Calculated properties

In3AlSb2As2 (R3m), (0001)-plane biaxial strain: -1.2% / r²SCAN / strain normal to the (0001) plane: 0.682 %